{"formula": "aqueous [Ru(C2H3O2)(H2O)5]²⁺", "case": "octahedral, doublet, ligand bound by 1 carboxyl O; ligand, in any protonation state: acetate", "xc": "ωB97M-V/SMD//B3LYP-D4 with no outer waters", "HOMO energy [eV]": -10.106, "LUMO energy (may be a diffuse state) [eV]": -1.476, "continuum solvation energy [kJ/mol]": -962.3, "dipole moment (about the center of mass) [D]": 14.80}
{"formula": "SiH₄/H:4H-SiC(000-1), with each top-layer C bonded to a single H", "case": "not dissociated, surface concentration 1.02E14 cm-2", "xc": "RPA+rSE@PBEsol//r2SCAN+rVV10", "remark": "not checked against measurements", "adsorption energy (negative if bound) [eV]": -0.15}
{"formula": "Si(100)-(2×1), with one H on each dimer atom", "case": "reaction BCl3 → BCl2* + Cl* (opening one of the surface's Si-Si bonds), 1.18 nm² cell, gas at 10 Pa", "xc": "transition-state theory on HSE06-D3(BJ)//r2SCAN+rVV10", "remark": "r2SCAN+rVV10 missed its lab check on sticking probabilities; with estimated vibrations", "log10 of the net rate per site in s⁻¹, ignoring competing reactions (150 °C)": -18.4, "log10 of the net rate per site in s⁻¹, ignoring competing reactions (250 °C)": -14.8, "log10 of the net rate per site in s⁻¹, ignoring competing reactions (350 °C)": -12.4, "log10 of the net rate per site in s⁻¹, ignoring competing reactions (450 °C)": -11.2}
{"formula": "layered hexagonal phase of Al₀.₇₅Sc₀.₂₅N with a gallium cation fraction of 8.33%, constrained to stay flat", "case": "zero stress, one Al₃₂Sc₁₂Ga₄N₄₈ special quasirandom structure (SQS)", "xc": "r2SCAN+rVV10", "mean Bader charge of Al [e]": 2.51, "mean Bader charge of Ga [e]": 1.70, "mean Bader charge of Sc [e]": 1.88, "mean Bader charge of N [e]": -2.29}
{"formula": "gaseous [NiI2]2", "xc": "PBE0-D3(BJ)", "remark": "a ground state's spin is unsure", "energy of the quintet relative to the singlet [kJ/mol]": 6.2}
{"formula": "MoS₂/MoS₂/WS₂ trilayer (bottom to top) with AbA CaC AbA stacking", "case": "anion positions in capital letters, lowest plane first, strained to remove the lattice mismatch", "xc": "HSE06 on r2SCAN+rVV10 geometries", "remark": "not checked against measurements", "calculated band gap [eV]": 1.5}
{"formula": "β-Si3N4(0001) with 6.0 NH2 and 6.0 NH per nm²", "case": "band of the antisymmetric Si-N stretch of NH bonded to two Si (mixed with the bend of NH bonded to two Si; one mode per cell) at the reacting site after the step N-H* + Hf(NMe2)4 → N-Hf(NMe2)3* + HNMe2, 1.5 nm² cell", "xc": "DFT-PBEsol", "remark": "the product may have lower forms", "mean length of the stretching bonds [Å]": 1.714}
{"formula": "gas-phase reaction WHF5 → WF4 + HF", "xc": "r2SCAN-D4//PBE0-D3(BJ)", "remark": "not checked against measurements", "reaction enthalpy at 298 K [kJ/mol]": 140.2}